Ru2BeO (space group P3m1)
functional: DFT-r2SCAN
calculated band gap: 0.00 eV

KNaNiO3 (space group Cmcm)
functional: r2SCAN+U
calculated band gap: 0.58 eV

KZnAs (space group P63/mmc)
functional: DFT-HSE06
calculated band gap: 1.24 eV

HfRh2Pd (space group P4/mmm)
functional: DFT-PBEsol
calculated band gap: 0.00 eV